First-principles data

crystal, symmetry, functional, remark, formation energy referenced to the Cmmm phases of Ti5W and Hf5W [meV atom⁻¹]
orthorhombic WTi2Hf3, "Cmmm, no. 65", r2SCAN, doubtful: the cell and its end members may not have kept one structure, 44.16